Pca2_1 ZrO$_2$:(Y,Si) with 12.5% Y and 6.25% Si on the cation sublattice and 3.12% charge-compensating V_O on the O sublattice, stress-free, one quasi-random Zr26Y4Si2O62 cell, single domain, axis 1 the long one and 3 along the polarization as counted from fluorite
functional: r2SCAN+rVV10
remark: not checked against measurements
piezoelectric modulus d$_{33}$: -2.3 pm/V
piezoelectric modulus d$_{31}$: 4.6 pm/V
piezoelectric modulus d$_{32}$: -3.0 pm/V
piezoelectric modulus d$_{15}$: 3.2 pm/V
piezoelectric modulus d$_{24}$: 16.0 pm/V
piezoelectric strain coefficient d33,f of a laterally clamped film, along c: -1.96 pm/V

cation-codoped polar orthorhombic ZrO$_2$ containing Ba (6.25% of cation sites) and Nb (12.5% of cation sites), stress-free, one quasi-random Zr26Nb4Ba2O64 cell, single domain, axis 1 the long one and 3 along the polarization as counted from fluorite
functional: LDA
remark: not checked against measurements
piezoelectric modulus d$_{33}$: -2.6 pm/V
piezoelectric modulus d$_{31}$: -2.1 pm/V
piezoelectric modulus d$_{32}$: -4.8 pm/V
piezoelectric modulus d$_{15}$: -2.8 pm/V
piezoelectric modulus d$_{24}$: 8.6 pm/V
piezoelectric strain coefficient d33,f of a laterally clamped film, along c: -5.05 pm/V